Relaxed structures from a DFT study of the reaction AlCl3(g) + H* → AlCl2* + HCl(g) (exchange with a surface group; the molecule's Cl atom bonds to the surface group's H atom, and the rest of the molecule stays on the surface) at a surface N atom on H-covered InN(000-1)

They can include metastable forms and reference structures, such as a clean host or a free molecule. Learned potentials proposed many of the starting structures, and made any amorphous part.

A slab (AlCl3H27In48N51), relaxed in r2SCAN+rVV10 with the first 45 atoms held:
130
Lattice="12.2549 0 0 -6.1275 10.6131 0 0 0 27.5" pbc="T T F"
H 3.659 0.852 6
H 9.687 2.743 6
H -1.092 3.481 6
H -2.468 4.389 6
H 3.56 6.281 6
H 5.036 7.019 6
H 3.659 7.927 6
H -2.567 9.818 6
H -1.092 10.556 6
N 4.085 0 6.337
N -2.042 3.538 6.337
N 4.085 7.075 6.337
H 10.213 0 6.707
H 1.021 1.769 6.707
H 7.149 1.769 6.707
H 4.085 3.538 6.707
H 1.021 5.307 6.707
H 7.149 5.307 6.707
H -2.043 7.075 6.707
H -5.106 8.844 6.707
H 1.021 8.844 6.707
In 4.085 0 8.457
In 10.213 0 8.457
In 1.021 1.769 8.457
In 7.149 1.769 8.457
In -2.042 3.538 8.457
In 4.085 3.538 8.457
In 1.021 5.307 8.457
In 7.149 5.307 8.457
In -2.043 7.075 8.457
In 4.085 7.075 8.457
In -5.106 8.844 8.457
In 1.021 8.844 8.457
N 2.042 0 9.145
N 8.17 0 9.145
N -1.021 1.769 9.145
N 5.106 1.769 9.145
N 2.042 3.538 9.145
N 8.17 3.538 9.145
N -1.021 5.307 9.145
N 5.106 5.307 9.145
N -4.085 7.075 9.145
N 2.042 7.075 9.145
N -1.021 8.844 9.145
N 5.106 8.844 9.145
In 2.051 0 11.309
In 8.17 0 11.291
In -1.026 1.776 11.309
In 5.102 1.762 11.309
In 2.043 3.539 11.291
In 8.179 3.539 11.309
In -1.025 5.299 11.309
In 5.105 5.309 11.303
In -4.086 7.076 11.291
In 2.046 7.076 11.303
In 5.105 8.842 11.303
In -1.025 8.852 11.309
N 4.085 0 12.028
N 1.021 1.769 11.995
N 7.149 1.77 11.995
N -2.042 3.538 12.029
N 4.087 3.541 12.003
N 1.023 5.31 12.003
N 7.146 5.307 12.003
N -2.042 7.076 11.995
N 4.085 7.076 12.01
N 1.023 8.842 12.004
N 7.146 8.845 12.004
N 4.087 10.611 12.003
In 1.014 1.757 14.148
In 7.142 1.781 14.148
In -2.029 7.076 14.148
In 4.085 0 14.195
In 10.219 0.002 14.156
In -2.042 3.538 14.196
In 4.091 3.536 14.156
In 1.017 5.312 14.156
In 7.147 5.301 14.156
In 4.085 7.076 14.158
In 1.017 8.84 14.156
In -5.108 8.851 14.156
N 2.028 -0.001 14.869
N 8.168 0.004 14.86
N 5.113 1.782 14.87
N 11.24 1.755 14.87
N 2.04 3.535 14.859
N 8.155 3.54 14.871
N -1.012 5.319 14.871
N 5.102 5.314 14.881
N -4.081 7.075 14.86
N 2.051 7.076 14.882
N -1.013 8.833 14.869
N 5.102 8.837 14.882
In 8.159 0.02 16.994
In 5.066 1.703 17.042
In 11.193 1.835 17.043
In 2.031 3.519 16.993
In 8.247 3.54 17.043
In -1.058 5.239 17.043
In 5.098 5.322 17.028
In -4.063 7.076 16.995
In 2.06 7.076 17.028
In 5.098 8.829 17.028
In -1.058 8.913 17.042
In -4.007 10.612 17.041
N 10.204 0.002 17.644
N 4.076 3.536 17.642
N 1.025 5.299 17.644
N 7.154 5.314 17.645
N -5.099 8.838 17.642
N 1.024 8.854 17.642
N 4.085 0.001 17.715
N 1.012 1.753 17.668
N 7.139 1.786 17.669
N -2.042 3.538 17.716
N -2.023 7.076 17.669
N 4.085 7.075 17.792
H 1.021 1.768 18.689
H 7.147 1.771 18.69
H 4.087 3.572 18.663
H 1.048 5.324 18.666
H 7.12 5.321 18.666
H -2.04 7.077 18.69
H 1.05 8.824 18.663
H 7.117 8.831 18.663
H 4.089 10.581 18.666
Al 4.087 7.074 19.641
Cl 5.089 5.311 20.398
Cl 2.059 7.08 20.399
Cl 5.106 8.825 20.402

A slab (AlCl3H27In48N51), relaxed in r2SCAN+rVV10 with the first 45 atoms held:
130
Lattice="12.2549 0 0 -6.1275 10.6131 0 0 0 27.5" pbc="T T F"
H 3.659 0.852 6
H 9.687 2.743 6
H -1.092 3.481 6
H -2.468 4.389 6
H 3.56 6.281 6
H 5.036 7.019 6
H 3.659 7.927 6
H -2.567 9.818 6
H -1.092 10.556 6
N 4.085 0 6.337
N -2.042 3.538 6.337
N 4.085 7.075 6.337
H 10.213 0 6.707
H 1.021 1.769 6.707
H 7.149 1.769 6.707
H 4.085 3.538 6.707
H 1.021 5.307 6.707
H 7.149 5.307 6.707
H -2.043 7.075 6.707
H -5.106 8.844 6.707
H 1.021 8.844 6.707
In 4.085 0 8.457
In 10.213 0 8.457
In 1.021 1.769 8.457
In 7.149 1.769 8.457
In -2.042 3.538 8.457
In 4.085 3.538 8.457
In 1.021 5.307 8.457
In 7.149 5.307 8.457
In -2.043 7.075 8.457
In 4.085 7.075 8.457
In -5.106 8.844 8.457
In 1.021 8.844 8.457
N 2.042 0 9.145
N 8.17 0 9.145
N -1.021 1.769 9.145
N 5.106 1.769 9.145
N 2.042 3.538 9.145
N 8.17 3.538 9.145
N -1.021 5.307 9.145
N 5.106 5.307 9.145
N -4.085 7.075 9.145
N 2.042 7.075 9.145
N -1.021 8.844 9.145
N 5.106 8.844 9.145
In 2.052 0.001 11.309
In 8.17 0 11.291
In -1.025 1.778 11.31
In 5.103 1.76 11.309
In 2.043 3.538 11.291
In 8.179 3.537 11.309
In -1.027 5.299 11.309
In 5.106 5.307 11.302
In -4.085 7.075 11.291
In 2.043 7.076 11.302
In 5.106 8.844 11.301
In -1.027 8.852 11.309
N 4.085 0 12.032
N 1.022 1.769 11.998
N 7.149 1.769 11.998
N -2.042 3.538 12.032
N 4.087 3.539 12.002
N 1.022 5.309 12.002
N 7.147 5.306 12.002
N -2.043 7.076 11.998
N 4.085 7.076 12
N 1.022 8.842 12.002
N 7.147 8.845 12.002
N 4.087 10.612 12.002
In 4.085 7.076 14.144
In 4.085 0 14.201
In 10.218 0.006 14.154
In 1.016 1.76 14.152
In 7.143 1.778 14.153
In -2.042 3.538 14.2
In 4.091 3.532 14.154
In 1.013 5.309 14.154
In 7.151 5.299 14.154
In -2.032 7.076 14.152
In 1.014 8.842 14.155
In -5.104 8.852 14.155
N 2.028 0 14.874
N 8.17 0 14.864
N -1.013 1.756 14.874
N 5.114 1.782 14.874
N 2.042 3.538 14.864
N 8.155 3.537 14.874
N -1.014 5.32 14.874
N 5.102 5.315 14.868
N -4.085 7.075 14.864
N 2.052 7.075 14.869
N -1.014 8.831 14.874
N 5.102 8.836 14.87
In 2.119 0.007 17.048
In 8.17 0 17.002
In 5.074 1.699 17.049
In -1.053 1.839 17.048
In 2.042 3.538 17.002
In 8.247 3.53 17.048
In -1.066 5.244 17.048
In 5.095 5.327 17.006
In -4.084 7.075 17.002
In 2.065 7.075 17.007
In 5.094 8.824 17.008
In -1.066 8.907 17.048
N 10.222 0.001 17.642
N 4.095 3.537 17.642
N 1.016 5.315 17.642
N 7.145 5.298 17.642
N 1.016 8.836 17.642
N -5.11 8.853 17.642
N 4.085 0 17.718
N 1.022 1.769 17.672
N 7.149 1.768 17.672
N -2.042 3.538 17.717
N -2.043 7.076 17.672
N 4.085 7.075 17.788
H 1.032 1.788 18.694
H 7.16 1.751 18.694
H 4.058 3.585 18.663
H 1.074 5.307 18.663
H 7.122 5.352 18.662
H -2.064 7.075 18.694
H 1.074 8.844 18.663
H 7.124 8.799 18.663
H 4.059 10.568 18.663
Al 4.085 7.075 19.639
Cl 3.07 5.319 20.388
Cl 6.114 7.073 20.389
Cl 3.072 8.832 20.389

A slab (AlCl2H26In48N51), relaxed in r2SCAN+rVV10 with the first 45 atoms held:
128
Lattice="12.2549 0 0 -6.1275 10.6131 0 0 0 27.5" pbc="T T F"
H 3.659 0.852 6
H 9.687 2.743 6
H -1.092 3.481 6
H -2.468 4.389 6
H 3.56 6.281 6
H 5.036 7.019 6
H 3.659 7.927 6
H -2.567 9.818 6
H -1.092 10.556 6
N 4.085 0 6.337
N -2.042 3.538 6.337
N 4.085 7.075 6.337
H 10.213 0 6.707
H 1.021 1.769 6.707
H 7.149 1.769 6.707
H 4.085 3.538 6.707
H 1.021 5.307 6.707
H 7.149 5.307 6.707
H -2.043 7.075 6.707
H -5.106 8.844 6.707
H 1.021 8.844 6.707
In 4.085 0 8.457
In 10.213 0 8.457
In 1.021 1.769 8.457
In 7.149 1.769 8.457
In -2.042 3.538 8.457
In 4.085 3.538 8.457
In 1.021 5.307 8.457
In 7.149 5.307 8.457
In -2.043 7.075 8.457
In 4.085 7.075 8.457
In -5.106 8.844 8.457
In 1.021 8.844 8.457
N 2.042 0 9.145
N 8.17 0 9.145
N -1.021 1.769 9.145
N 5.106 1.769 9.145
N 2.042 3.538 9.145
N 8.17 3.538 9.145
N -1.021 5.307 9.145
N 5.106 5.307 9.145
N -4.085 7.075 9.145
N 2.042 7.075 9.145
N -1.021 8.844 9.145
N 5.106 8.844 9.145
In 2.058 0.001 11.322
In 8.174 0 11.301
In 5.103 1.747 11.301
In 11.233 1.761 11.315
In 2.029 3.534 11.285
In 8.185 3.515 11.302
In -1.028 5.299 11.311
In 5.107 5.308 11.307
In -4.078 7.096 11.283
In 2.032 7.078 11.298
In -1.026 8.869 11.315
In 5.106 8.853 11.294
N 7.171 5.306 11.936
N 1.021 1.765 12.014
N 7.139 1.762 12.022
N -2.036 3.527 12.02
N 4.08 3.525 11.958
N 1.021 5.308 12.006
N -2.035 7.086 11.99
N 4.078 7.089 11.969
N 1.021 8.847 12.014
N 7.137 8.851 12.023
N 4.085 10.604 12.043
N 4.085 0.007 12.079
In 4.068 3.492 14.096
In 7.229 5.301 14.067
In -2.014 7.102 14.142
In 4.065 7.111 14.104
In 1.018 1.753 14.172
In 7.108 1.778 14.185
In 10.224 3.51 14.185
In 1.013 5.305 14.161
In 1.013 8.851 14.167
In 7.118 8.857 14.181
In 4.091 10.588 14.207
In 4.088 0.032 14.267
N 5.132 5.307 14.594
N 8.166 3.529 14.842
N -1.032 5.316 14.836
N -4.072 7.09 14.83
N 8.161 0.009 14.9
N 11.245 1.735 14.894
N 2.048 3.534 14.87
N 2.048 7.079 14.867
N -1.007 8.85 14.904
N -4.11 10.603 14.909
N 5.095 1.826 14.993
N 5.085 8.801 14.987
In 5.21 5.271 16.662
In 8.149 0.024 17.034
In 8.268 3.511 17.014
In 2.095 3.56 17.023
In -1.095 5.231 17.003
In 2.082 7.04 17.013
In -4.045 7.097 16.962
In -1.033 1.795 17.065
In -1.038 8.961 17.076
In -4.027 10.609 17.081
In 4.993 1.879 17.234
In 5.037 8.656 17.167
N 7.189 5.306 17.486
N 0.962 5.305 17.571
N 4.083 0.058 17.727
N 1.046 1.785 17.686
N 7.123 1.797 17.711
N 10.223 3.504 17.704
N -2.014 7.103 17.653
N 1.057 8.824 17.687
N 7.128 8.816 17.704
N 4.088 10.544 17.706
N 4.084 3.83 17.841
N 4.086 6.783 17.806
H 7.023 5.314 18.497
H 0.976 5.3 18.594
H 1.063 1.823 18.708
H 7.197 1.827 18.73
H -2.048 7.07 18.674
H -5.061 8.766 18.724
H 1.071 8.808 18.709
H 4.057 10.592 18.727
Al 4.021 5.32 19.081
Cl 2.342 5.37 20.438
Cl 5.749 5.351 20.389

A slab (AlCl3H27In48N51), relaxed in r2SCAN+rVV10 with the first 45 atoms held:
130
Lattice="12.2549 0 0 -6.1275 10.6131 0 0 0 27.5" pbc="T T F"
H 3.659 0.852 6
H 9.687 2.743 6
H -1.092 3.481 6
H -2.468 4.389 6
H 3.56 6.281 6
H 5.036 7.019 6
H 3.659 7.927 6
H -2.567 9.818 6
H -1.092 10.556 6
N 4.085 0 6.337
N -2.042 3.538 6.337
N 4.085 7.075 6.337
H 10.213 0 6.707
H 1.021 1.769 6.707
H 7.149 1.769 6.707
H 4.085 3.538 6.707
H 1.021 5.307 6.707
H 7.149 5.307 6.707
H -2.043 7.075 6.707
H -5.106 8.844 6.707
H 1.021 8.844 6.707
In 4.085 0 8.457
In 10.213 0 8.457
In 1.021 1.769 8.457
In 7.149 1.769 8.457
In -2.042 3.538 8.457
In 4.085 3.538 8.457
In 1.021 5.307 8.457
In 7.149 5.307 8.457
In -2.043 7.075 8.457
In 4.085 7.075 8.457
In -5.106 8.844 8.457
In 1.021 8.844 8.457
N 2.042 0 9.145
N 8.17 0 9.145
N -1.021 1.769 9.145
N 5.106 1.769 9.145
N 2.042 3.538 9.145
N 8.17 3.538 9.145
N -1.021 5.307 9.145
N 5.106 5.307 9.145
N -4.085 7.075 9.145
N 2.042 7.075 9.145
N -1.021 8.844 9.145
N 5.106 8.844 9.145
In 2.051 -0.001 11.309
In 8.171 -0.001 11.291
In -1.026 1.776 11.309
In 5.102 1.762 11.309
In 2.043 3.538 11.291
In 8.179 3.538 11.309
In -1.025 5.298 11.309
In 5.105 5.309 11.303
In -4.086 7.075 11.291
In 2.046 7.075 11.303
In 5.105 8.842 11.303
In -1.025 8.852 11.309
N 4.085 0 12.028
N 1.021 1.768 11.995
N 7.149 1.769 11.995
N -2.042 3.537 12.029
N 4.087 3.54 12.004
N 1.023 5.309 12.003
N 7.146 5.306 12.003
N -2.042 7.075 11.994
N 4.085 7.075 12.009
N 1.023 8.842 12.003
N 7.146 8.844 12.003
N 4.087 10.611 12.003
In 1.015 1.756 14.148
In 7.142 1.78 14.149
In -2.028 7.074 14.148
In 4.086 0 14.196
In 10.219 0.002 14.156
In -2.042 3.537 14.196
In 4.092 3.536 14.157
In 1.017 5.31 14.156
In 7.147 5.3 14.156
In 4.086 7.075 14.157
In -5.107 8.85 14.156
In 1.017 8.84 14.156
N 8.169 0.003 14.862
N -1.014 1.755 14.87
N 5.113 1.782 14.87
N 2.041 3.533 14.861
N 8.155 3.539 14.87
N -1.012 5.318 14.871
N 5.103 5.314 14.884
N -4.08 7.074 14.859
N 2.051 7.074 14.879
N -1.013 8.831 14.869
N 5.103 8.837 14.88
N -4.099 10.611 14.87
In 8.16 0.017 16.996
In 5.066 1.702 17.042
In -1.059 1.836 17.043
In 2.033 3.517 16.995
In 8.248 3.539 17.043
In -1.057 5.238 17.044
In 5.097 5.323 17.031
In -4.062 7.073 16.993
In 2.059 7.075 17.025
In 5.099 8.83 17.026
In -1.059 8.911 17.042
In -4.007 10.609 17.043
N 10.206 0.003 17.642
N 4.078 3.536 17.645
N 1.026 5.297 17.644
N 7.155 5.312 17.644
N -5.099 8.835 17.643
N 1.023 8.852 17.641
N 4.085 0 17.715
N 1.013 1.751 17.669
N 7.14 1.784 17.667
N -2.042 3.538 17.717
N -2.023 7.074 17.669
N 4.083 7.078 17.79
H 1.023 1.765 18.691
H 7.148 1.77 18.689
H 4.091 3.574 18.666
H 1.05 5.324 18.665
H 7.12 5.32 18.666
H -2.041 7.075 18.69
H 1.048 8.823 18.663
H 7.115 8.827 18.665
H 4.089 10.584 18.664
Al 4.071 7.095 19.639
Cl 5.09 5.349 20.411
Cl 2.039 7.093 20.386
Cl 5.062 8.863 20.398

A slab (AlCl3H27In48N51), relaxed in r2SCAN+rVV10 with the first 45 atoms held:
130
Lattice="12.2549 0 0 -6.1275 10.6131 0 0 0 27.5" pbc="T T F"
H 3.659 0.852 6
H 9.687 2.743 6
H -1.092 3.481 6
H -2.468 4.389 6
H 3.56 6.281 6
H 5.036 7.019 6
H 3.659 7.927 6
H -2.567 9.818 6
H -1.092 10.556 6
N 4.085 0 6.337
N -2.042 3.538 6.337
N 4.085 7.075 6.337
H 10.213 0 6.707
H 1.021 1.769 6.707
H 7.149 1.769 6.707
H 4.085 3.538 6.707
H 1.021 5.307 6.707
H 7.149 5.307 6.707
H -2.043 7.075 6.707
H -5.106 8.844 6.707
H 1.021 8.844 6.707
In 4.085 0 8.457
In 10.213 0 8.457
In 1.021 1.769 8.457
In 7.149 1.769 8.457
In -2.042 3.538 8.457
In 4.085 3.538 8.457
In 1.021 5.307 8.457
In 7.149 5.307 8.457
In -2.043 7.075 8.457
In 4.085 7.075 8.457
In -5.106 8.844 8.457
In 1.021 8.844 8.457
N 2.042 0 9.145
N 8.17 0 9.145
N -1.021 1.769 9.145
N 5.106 1.769 9.145
N 2.042 3.538 9.145
N 8.17 3.538 9.145
N -1.021 5.307 9.145
N 5.106 5.307 9.145
N -4.085 7.075 9.145
N 2.042 7.075 9.145
N -1.021 8.844 9.145
N 5.106 8.844 9.145
In 2.052 0.001 11.31
In 8.17 0 11.291
In -1.025 1.778 11.31
In 5.103 1.76 11.309
In 2.043 3.538 11.291
In 8.179 3.537 11.31
In -1.027 5.299 11.31
In 5.106 5.307 11.302
In -4.085 7.076 11.291
In 2.043 7.076 11.302
In 5.106 8.844 11.302
In -1.027 8.852 11.31
N 4.085 0 12.032
N 1.022 1.769 11.998
N 7.149 1.769 11.998
N -2.042 3.538 12.032
N 4.087 3.539 12.002
N 1.022 5.309 12.002
N 7.147 5.306 12.002
N -2.043 7.076 11.998
N 4.085 7.076 12.001
N 1.022 8.842 12.003
N 7.147 8.845 12.003
N 4.087 10.612 12.002
In 4.085 7.076 14.144
In 4.085 0 14.201
In 10.218 0.006 14.155
In 1.016 1.76 14.152
In 7.143 1.778 14.153
In -2.042 3.538 14.201
In 4.091 3.532 14.155
In 1.013 5.309 14.155
In 7.151 5.299 14.155
In -2.032 7.076 14.153
In 1.013 8.843 14.155
In -5.104 8.852 14.155
N 2.028 0 14.874
N 8.17 0 14.864
N -1.013 1.756 14.874
N 5.114 1.782 14.874
N 2.042 3.537 14.864
N 8.155 3.537 14.874
N -1.014 5.32 14.874
N 5.102 5.315 14.869
N -4.085 7.075 14.864
N 2.052 7.075 14.869
N -1.014 8.831 14.874
N 5.102 8.836 14.87
In 2.119 0.007 17.049
In 8.17 0.001 17.002
In 5.074 1.699 17.049
In -1.053 1.839 17.048
In 2.042 3.537 17.002
In 8.247 3.53 17.048
In -1.066 5.244 17.049
In 5.095 5.327 17.007
In -4.084 7.075 17.003
In 2.066 7.075 17.007
In 5.095 8.824 17.008
In -1.066 8.907 17.049
N 10.222 0.001 17.642
N 4.095 3.537 17.642
N 1.016 5.315 17.642
N 7.145 5.298 17.642
N 1.016 8.836 17.642
N -5.11 8.853 17.642
N 4.085 0 17.718
N 1.022 1.77 17.672
N 7.149 1.768 17.672
N -2.042 3.538 17.718
N -2.043 7.076 17.672
N 4.085 7.075 17.789
H 1.032 1.788 18.694
H 7.16 1.75 18.694
H 4.058 3.584 18.663
H 1.074 5.307 18.663
H 7.122 5.352 18.663
H -2.064 7.075 18.694
H 1.074 8.844 18.663
H 7.123 8.799 18.663
H 4.059 10.568 18.663
Al 4.085 7.075 19.64
Cl 3.07 5.318 20.389
Cl 6.113 7.075 20.389
Cl 3.072 8.832 20.389

A slab (AlCl2H26In48N51), relaxed in r2SCAN+rVV10 with the first 45 atoms held:
128
Lattice="12.2549 0 0 -6.1275 10.6131 0 0 0 27.5" pbc="T T F"
H 3.659 0.852 6
H 9.687 2.743 6
H -1.092 3.481 6
H -2.468 4.389 6
H 3.56 6.281 6
H 5.036 7.019 6
H 3.659 7.927 6
H -2.567 9.818 6
H -1.092 10.556 6
N 4.085 0 6.337
N -2.042 3.538 6.337
N 4.085 7.075 6.337
H 10.213 0 6.707
H 1.021 1.769 6.707
H 7.149 1.769 6.707
H 4.085 3.538 6.707
H 1.021 5.307 6.707
H 7.149 5.307 6.707
H -2.043 7.075 6.707
H -5.106 8.844 6.707
H 1.021 8.844 6.707
In 4.085 0 8.457
In 10.213 0 8.457
In 1.021 1.769 8.457
In 7.149 1.769 8.457
In -2.042 3.538 8.457
In 4.085 3.538 8.457
In 1.021 5.307 8.457
In 7.149 5.307 8.457
In -2.043 7.075 8.457
In 4.085 7.075 8.457
In -5.106 8.844 8.457
In 1.021 8.844 8.457
N 2.042 0 9.145
N 8.17 0 9.145
N -1.021 1.769 9.145
N 5.106 1.769 9.145
N 2.042 3.538 9.145
N 8.17 3.538 9.145
N -1.021 5.307 9.145
N 5.106 5.307 9.145
N -4.085 7.075 9.145
N 2.042 7.075 9.145
N -1.021 8.844 9.145
N 5.106 8.844 9.145
In 5.107 1.767 11.307
In 11.226 1.777 11.311
In 2.029 3.541 11.285
In 8.185 3.561 11.302
In -1.022 5.315 11.315
In 5.103 5.329 11.302
In -4.081 7.075 11.301
In 2.058 7.075 11.322
In -1.022 8.835 11.294
In 5.102 8.82 11.315
In -4.096 10.611 11.298
In 2.05 10.593 11.284
N 7.171 1.77 11.935
N 1.021 1.768 12.005
N -2.036 3.549 12.02
N 4.08 3.551 11.957
N 1.021 5.311 12.013
N 7.139 5.314 12.022
N -2.042 7.085 12.042
N 1.009 8.838 12.023
N 7.148 8.842 12.014
N -2.049 10.6 11.969
N 4.093 10.603 11.99
N 4.085 7.069 12.079
In 7.229 1.775 14.067
In 4.068 3.584 14.096
In -2.063 10.578 14.104
In 4.113 10.586 14.142
In 1.013 1.771 14.161
In -2.031 3.565 14.185
In 1.018 5.322 14.172
In 7.108 5.298 14.185
In -2.036 7.1 14.207
In 0.991 8.831 14.181
In 7.14 8.838 14.167
In 4.088 7.044 14.268
N 5.132 1.768 14.593
N 11.223 1.759 14.835
N 8.166 3.546 14.842
N 2.055 10.598 14.83
N 2.048 3.541 14.87
N -1.01 5.341 14.893
N 2.017 7.086 14.909
N 8.161 7.067 14.899
N 5.12 8.838 14.904
N -4.079 10.609 14.866
N 5.095 5.249 14.993
N -1.043 8.888 14.987
In 5.211 1.805 16.661
In 2.082 0.036 17.013
In 11.16 1.845 17.003
In 2.095 3.516 17.023
In 8.268 3.565 17.014
In 8.149 7.052 17.033
In 2.083 10.592 16.962
In -1.034 5.281 17.065
In 2.101 7.08 17.081
In 5.09 8.728 17.076
In 4.993 5.196 17.234
In -1.091 9.032 17.166
N 7.189 1.769 17.484
N 0.962 1.771 17.57
N -2.032 3.571 17.704
N 1.046 5.291 17.685
N 7.123 5.278 17.71
N 4.083 7.017 17.726
N -2.039 7.145 17.705
N -5.071 8.865 17.686
N 1 8.873 17.704
N 4.114 10.586 17.652
N 4.086 0.293 17.805
N 4.083 3.246 17.84
H 7.023 1.762 18.495
H 0.976 1.776 18.593
H 10.207 0.006 18.673
H 7.197 5.249 18.73
H 1.063 5.253 18.707
H -2.07 7.097 18.726
H -5.056 8.881 18.708
H 1.066 8.923 18.723
Al 4.02 1.757 19.08
Cl 2.342 1.707 20.437
Cl 5.75 1.725 20.387
